crystal & case & method & remark & transition-state energy relative to the gas-phase reactant [eV] \\
\hline
surface step Rh(C₂H₄)₂(acac)* → Rh(C₂H₄)₂* + acac* on the Rh(111) surface & acac: acetylacetonate & RPBE//rev-vdW-DF2 & it probably has a faster way to split & 0.85 \\
SiCl₃I_ad → SiCl₃_ad + I_ad on PtSi (011) (Si-terminated, axes b < a < c) & - & RPBE//rev-vdW-DF2 & - & 0.76 \\